Compound  Symmetry  System  Method  net spin magnetic moment per cell [Bohr magnetons]  Largest single-site spin moment (m_max) [Bohr magnetons]
MgCdZn2O4  Pm  Cu substituting for Zn (site 1 of 2), 25% Cu  BLYP  1  0.562